DFT results

Zr₄Co₃NiSi₄ (zirconium cobalt nickel silicide) [I-42m], +0.5% equibiaxial strain in (001) | r²SCAN | net spin moment: 0.25 Bohr magnetons per atom
Y₂Ru₂O₇ pyrochlore, -1% equibiaxial strain in (001) | optPBE-vdW | net spin moment: 0.08 Bohr magnetons per atom
Ti [Pm-3n] | r2SCAN+SOC | net spin moment: 0.80 Bohr magnetons per atom
Ca-La-Ir-Co compound CaLaIrCo [Amm2] | LDA+SOC | net spin moment: 0.12 Bohr magnetons per atom
Li₄MnVAs₃O₁₂ [P1] | PBEsol+U | net spin moment: 0.33 Bohr magnetons per atom
Rb2NiBr5 [I4mm] | HSE | net spin moment: 0.12 Bohr magnetons per atom
VPt₄SSe₉ [P3m1] | HSE12s | net spin moment: 0.10 Bohr magnetons per atom
CuFe6Ni7 [P4/mmm], at 1.5 GPa | OFR2 | net spin moment: 1.46 Bohr magnetons per atom